First-principles data

Formula	Symmetry	System	Method	DOS within ~0.2 eV of EF [states/eV per atom]
orthorhombic AuAg2Sn3	Fmm2	ε_[100] = -3%, uniaxial	PBE	0.345